DFT results

We ran r²SCAN on Ag1 Na1 O2 (space group Cmcm) and found that its magnetic moment per atom is 0.00 Bohr magnetons per atom.

When Li2CuSi (space group F-43m) is calculated with GGA-PBEsol, the magnetic moment per atom is 0.00 Bohr magnetons per atom.

When anti-K2NiF4-type Ca4Bi2O is calculated with r²SCAN, the formation energy is -1.73 eV per atom.

We ran r²SCAN on ScTiMo2C4 (space group P-3m1) and found that its formation energy is -0.54 eV per atom.

When B4 Nb1 Zn1 (space group Immm) is calculated with r²SCAN, the mean atomic volume is 9.2 Å³/atom.

We ran r²SCAN on Li2TlGe (space group Fm-3m) and found that its density is 6.76 g/cm3, its ΔE vs. competing phases is 75 meV atom⁻¹, its cohesive energy of the solid is 2.49 eV per atom and its DOS(E_F) is 0.27 per eV per atom.

We ran r²SCAN on Ir1 Li2 Sn1 (space group F-43m) and found that its electrical resistivity at 300 K is 9.1 uOhm cm.

We ran r²SCAN+D4 on Br1 Dy1 S1 (space group Pmmn) and found that its mean atomic volume is 29.5 Å³/atom.

When Li2GeS3 (space group C2/m) is calculated with HSE, the calculated band gap is 1.91 eV.

We ran r²SCAN+rVV10 on In2MoS2 (space group P-3m1) and found that its magnetic moment per atom is 0.00 Bohr magnetons per atom.

We ran the Wannier-Mott model (on r²SCAN's masses and permittivity) on KZnAs (space group Pnma) and found that its a_exc (Wannier-Mott) is 85.1 Å and its exciton binding energy in the hydrogenic Wannier model is 0.008 eV.

We ran HSE on F6 Na3 Sc1 (space group Fm-3m) and found that its calculated band gap is 7.88 eV.